pristine InP(110), surface In atom (bonded to 2 P, and to N of the adsorbate; 0.7 Å below the adsorbate-free surface's top heavy atom) beside reacted NF3 (split into N (on In and P), 2 × F (on P) and F (on In)), coverage 0.68 per nm² | r2SCAN ΔSCF on r2SCAN+rVV10 geometries (remark: its lab check passed, but had no case like this; its calibration, in a metal, may not carry over; other products may be lower) | core-level In 3d5/2 binding energy (from the vacuum level of the adsorbate-free surface, calibrated to one measured line) 449.99 eV
clean (110) surface of tungsten, In atom (bonded to 4 W of the surface) of reacted InCl3 (split into In (on W) and 3 × Cl (on W)), coverage 0.88 per nm² | PBEsol ΔSCF on r2SCAN+rVV10 geometries (remark: its lab check passed, but had no case like this; its calibration, in a metal, may not carry over; other products may be lower) | core-level In 3d5/2 binding energy (from the Fermi level, calibrated to one measured line) 443.27 eV
(-111)-oriented monoclinic ZrO2 after surface hydroxylation (4.5 × 10¹⁴ OH/cm² in bridging sites), In atom (bonded to 3 C, and to O of the surface) of intact adsorbed InMe3, coverage 0.75 per nm² | PBEsol ΔSCF on r2SCAN+rVV10 geometries (remark: its lab check passed, but had no case like this; its calibration, in a metal, may not carry over; a bond of the surface opens) | core-level In 3d5/2 binding energy (from the vacuum level of the adsorbate-free surface, calibrated to one measured line) 448.46 eV
clean (111) surface of platinum, In atom (in C2H6In; bonded to 2 C, and to 3 Pt of the surface) of the adsorbed product of the step InMe3 → InMe2* + Me*, coverage 0.94 per nm² | RPBE ΔSCF on r2SCAN+rVV10 geometries (remark: its lab check passed, but had no case like this; the program warned about the relaxation's electronic state; its calibration, in a metal, may not carry over; the product may have lower forms) | core-level In 3d5/2 binding energy (from the Fermi level, calibrated to one measured line) 443.37 eV
bare, unpassivated amorphous InGaZnO4, surface In atom (bonded to 3 O, and to N of the adsorbate; 1.0 Å below the adsorbate-free surface's top heavy atom) beside the adsorbed product of the step Hf(NMe2)3* → Hf(NMe2)2* + NMe2* (earlier: Hf(NMe2)4 dissociates at its bond to NMe2), coverage 0.86 per nm² | r2SCAN ΔSCF on r2SCAN+rVV10 geometries (remark: its lab check passed, but had no case like this; one small patch, and a learned potential made the glass; its calibration, in a metal, may not carry over; the product may have lower forms) | core-level In 3d5/2 binding energy (from the vacuum level of the adsorbate-free surface, calibrated to one measured line) 450.30 eV